First-principles data

We ran DFT-HSE06 on UCo2Si2 in Fmmm (+3% (001) biaxial strain) and found that its calculated band-gap energy is 0.00 eV.
When cubic K2TeBr6 in Fm-3m (-3% uniaxial strain along [001]) is calculated with evGW@r2SCAN, the calculated minimum vertical band gap is 4.086 eV.
We ran DFT-HSE06 on Li2HfZr3N6 in Cm (P = 6 GPa) and found that its calculated minimum vertical band gap is 2.857 eV.
When La2Ni3MnPb4 in P-4m2 is calculated with DFT-PBEsol (remark: not the ground state), the mean atomic volume is 21.7 Å^3/atom.